[r2SCAN] SrTi3Ag5 (P21/m): enthalpy of formation = 0.01 eV atom⁻¹
[SCAN] CsSrH3 (Pm-3m): net magnetization = 0.00 Bohr magnetons per atom
[r2SCAN] Ruddlesden-Popper Sr3Mo2O7 (I4/mmm), (001) surface: vacuum work function = 1.58 eV
[r2SCAN] Li7Fe4Co4As8 (Pmm2) (remark: the magnetic order is undecided): net magnetization = 0.00 Bohr magnetons per atom
[r2SCAN] Be4BP (R-3m): enthalpy of formation = -0.13 eV atom⁻¹
[r2SCAN+rVV10] NbMoMn3P5 (P21/m) (remark: the magnetic order is undecided): highest magnetic moment on any atom = 3.19 μ_B, magnetic polarization J = 0.00 T, abs(P(EF)) = 0.00 %, energetic preference for ferromagnetism over the lowest-lying alternative ordering = -40 meV per magnetic atom
[r2SCAN+rVV10] BiMo2O7(O3) (P21/m): enthalpy of formation = -1.48 eV atom⁻¹
[r2SCAN+rVV10] Sn3O2 (R-3m): density = 6.43 g cm⁻³, decomposition energy (negative if stable) = 268 meV per atom, cohesion energy = 4.12 eV atom⁻¹, D(EF) = 0.14 per eV per atom
[r2SCAN+rVV10] CuMgNiCoSe4 (P21/m): enthalpy of formation = -0.54 eV atom⁻¹
[PBEsol] TiMoMnRu3Ga2 (Cmme): B0 = 242 GPa
[r2SCAN] Ga2Mo3N6 (Cmcm): mean atomic volume = 10.8 Å³/atom
[r2SCAN] CaAlSn (P63/mmc): enthalpy of formation = -0.49 eV atom⁻¹